When In(Ga) in CuAu-ordered GaSb0.5As0.5 in No. 115 (substituted fraction x = 1/16) is calculated with r2SCAN meta-GGA, the ΔE_sub is 0.16 eV.
When As(S) (site 1 of 5) in Hf3S5Se in No. 156 (substituted fraction x = 1/20) is calculated with PET-OMat-S+D3(BJ) (machine-learned potential), the ΔE_sub is 2.82 eV.
We ran r2SCAN+rVV10 on Sr(Ba) in ThCr2Si2-type BaPd2As2 in No. 139 (substituted fraction x = 1/5) (remark: doubtful: it includes the strain energy of another functional's geometry) and found that its ΔE_sub is 0.00 eV.
When As(S) (site 5 of 6) in MgZn2S3 in No. 156 (substituted fraction x = 1/24) is calculated with MACE-MPA-0 (machine-learned potential), the ΔE_sub is 2.81 eV.
When Fe(Ti) in SrTiO3 in No. 160 (substituted fraction x = 1/7) is calculated with revPBE (remark: doubtful: it includes the strain energy of another functional's geometry), the ΔE_sub is 6.39 eV.
We ran SevenNet-l3i5 (machine-learned potential) on In substituting for Al (site 3 of 3) in BaSrAl8 in C2/m (1 in 24) (remark: doubtful) and found that its ΔE_sub is -0.06 eV.
When Hg(Cu) in stannite-type Cu2ZnSnSe4 (substituted fraction x = 1/8) is calculated with DFT (PBEsol), the ΔE_sub is 0.51 eV.
We ran PBE+D4 on Bi(Te) in trigonal Te in No. 154 (substituted fraction x = 1/27) (remark: doubtful: it includes the strain energy of another functional's geometry) and found that its ΔE_sub is -0.21 eV.
When Sb(Ge) (next to 6 Pd and 3 Ti) in TiPdGe in No. 189 (substituted fraction x = 1/9) is calculated with MS2 (remark: doubtful: it includes the strain energy of another functional's geometry), the ΔE_sub is 0.50 eV.
When Cd(Li) in LiPt6Pd in No. 123 (substituted fraction x = 1/4) is calculated with PET-OMAD-S (machine-learned potential), the ΔE_sub is 0.98 eV.
When Nb(Ti) (site 3 of 3) in TiSiC2 in No. 156 (substituted fraction x = 1/9) is calculated with DFT (PBEsol), the ΔE_sub is 0.51 eV.
We ran r2SCAN meta-GGA on Ag(Pt) in half-Heusler YPtBi (substituted fraction x = 1/8) (remark: doubtful) and found that its ΔE_sub is 2.22 eV.
When Br(I) in cubic double perovskite Ba2AgO6I (substituted fraction x = 1/4) is calculated with DFT (PBEsol), the ΔE_sub is 3.68 eV.
We ran DFT (PBE) on Ge(As) in ordered GaAs0.25P0.75 in No. 215 (substituted fraction x = 1/4) (remark: doubtful: it includes the strain energy of another functional's geometry) and found that its ΔE_sub is 1.41 eV.
We ran DFT (PBEsol) on As substituting for Ge in SiGe in R-3m (1 in 14) (remark: doubtful) and found that its ΔE_sub is 0.43 eV.
We ran DFT (PBEsol) on Ta substituting for Hf in TiHfCN in R3m (1 in 7) and found that its ΔE_sub is 0.91 eV.